Simulation summary

| Compound | Space group | Case | Theory | Remark | γ_surf [J m-2] | measured |
|---|---|---|---|---|---|---|
| yttrium scandium antimonide (YSc2Sb3) | I4/mmm | (100) surface plane, 4.2 Å thick film | r2SCAN meta-GGA | - | 0.90 | - |
| Ba-Rh-Sn compound BaRh4Sn6 | I-42m | (001) surface plane, 14.4 Å thick film | PET-OMAD-S (machine-learned potential) | - | 0.92 | - |
| Ra2SrPo3 | P-3m1 | (10-10) surface, 13.1 Å film | DFT (PBEsol) | doubtful: the cell's symmetry or starting geometry may have kept it from a lower structure | 0.65 | - |
| Ga2BAs2Sb | Imm2 | (100) surface, 9.7 Å film | HSEsol+SOC | doubtful: it includes the strain energy of another functional's geometry | 0.82 | - |
| Sc2N | P63mc | (11-20) surface, 9.6 Å film | DFT (PBEsol) | doubtful: the cells may differ in a second way, such as a distortion that only some of them made, so their differences needn't come from the stated change | 1.78 | - |
| CaLaPd4Ge2 | P-6m2 | (11-20) surface, 6.5 Å film | PET-OMat-S (machine-learned potential) | - | 0.90 | - |
| Yb-Zn-Sn compound YbZnSn | P63mc | (10-10) surface plane, 15.9 Å thick film | optB86b-vdW | doubtful: it includes the strain energy of another functional's geometry | 1.41 | - |
| Nb2W6Mo3 | C2/m | (110) surface, 8.8 Å film | r2SCAN+SOC | doubtful: it includes the strain energy of another functional's geometry | 3.36 | - |
| RbNaTlBi | R3m | (11-20) surface, 5.3 Å film | DFT (PBEsol) | - | 0.22 | - |
| (11-20) ordered Hg0.2Zn0.8Se0.2Te0.8 surface | R3m | 6.4 Å thick film | WC | doubtful: it includes the strain energy of another functional's geometry | 0.32 | - |
| PdCu | R-3m | (10-10) surface, 9.3 Å film | HSE06 hybrid DFT | doubtful: it includes the strain energy of another functional's geometry | 1.52 | - |
| barium iron rhodium phosphide (BaFeRhP2) | I-4m2 | (100) surface plane, 5.8 Å thick film | r2SCAN meta-GGA | - | 1.17 | - |
| Ru-Rh-Pt compound RuRh2Pt6 | C2/m | (010) surface plane, 3.9 Å thick film | HSE06 hybrid DFT | doubtful: it includes the strain energy of another functional's geometry | 2.30 | - |
| vanadium selenide (V3Se4) | C2/m | (010) surface plane, 8.3 Å thick film | DFT (PBEsol) | not the ground state; doubtful | 0.99 | - |
| barium niobium rhodium arsenide (BaNbRhAs2) | I-4m2 | (100) surface plane, 10.2 Å thick film | HSE06 hybrid DFT | doubtful: it includes the strain energy of another functional's geometry | 1.23 | - |
| scandium copper germanide (ScCuGe) | P-62m | (10-10) surface plane, 5.6 Å thick film | PET-OMAD-S (machine-learned potential) | - | 1.82 | - |
| Ni-Sn-Bi compound NiSn6Bi | C2/m | (110) surface plane, 10.3 Å thick film | r2SCAN meta-GGA | - | 0.52 | - |
| HfVO4 | P21/c | (001) surface, 14.6 Å film | DFT (PBEsol) | - | 0.87 | - |
| SrRuAgP | P4/nmm | (100) surface, 4.0 Å film | MACE-MPA-0 (machine-learned potential) | - | 0.88 | - |
| (001) AgBO2 surface | C2/c | 11.4 Å thick film | DFT (PBEsol) | - | 0.70 | - |
| Sr-Mg-Sn compound Sr2MgSn | Fm-3m | (110) surface plane, 11.3 Å thick film | HSE06 hybrid DFT | doubtful: it includes the strain energy of another functional's geometry | 0.55 | - |
| (100) stannite-type CdCu2SiTe4 surface | - | 15.2 Å thick film | rVV10 | doubtful: it includes the strain energy of another functional's geometry | 0.77 | - |
| barium calcium ruthenium oxide (Ba2CaRuO6) | Fm-3m | (110) surface plane, 8.8 Å thick film | vdW-DF2 | not the ground state; doubtful: it includes the strain energy of another functional's geometry | 1.18 | - |
| lanthanum scandium aluminum oxide (LaScAl2O6) | Imm2 | (100) surface plane, 7.9 Å thick film | DFT (PBEsol) | doubtful: the cell's symmetry or starting geometry may have kept it from a lower structure | 1.68 | - |
| copper iridium sulfide (CuIrS2) | P2/m | (100) surface plane, 11.8 Å thick film | MACE-MPA-0 (machine-learned potential) | - | 0.90 | - |
| zirconium iron nickel silicide (ZrFeNiSi2) | I-4m2 | (100) surface plane, 7.4 Å thick film | DFT (PBEsol) | - | 2.73 | - |
| Nb-Au-Al compound NbAuAl | P-6m2 | (11-20) surface plane, 10.9 Å thick film | SevenNet-l3i5 (machine-learned potential) | - | 1.25 | - |
| In5PAs2Sb2 | I-4m2 | (100) surface, 6.6 Å film | DFT-LDA | doubtful: it includes the strain energy of another functional's geometry | 0.64 | - |
| Zr-Cu-Ga compound ZrCuGa | Pnma | (010) surface plane, 8.3 Å thick film | r2SCAN meta-GGA | - | 1.95 | - |
| scandium copper selenide (ScCuSe2) | C2/m | (110) surface plane, 11.1 Å thick film | BEEF-vdW | doubtful: it includes the strain energy of another functional's geometry | 0.54 | - |
| magnesium titanium carbide (MgTi2C) | R3m | (11-20) surface plane, 7.7 Å thick film | PET-OMAD-S (machine-learned potential) | - | 2.16 | - |
| (311) fcc Ag surface | - | 12.2 Å thick film | DFT (PBEsol) | - | 1.19 | Ag (Fm-3m): mean surface energy 1.12 J/m² (solid at melting point) |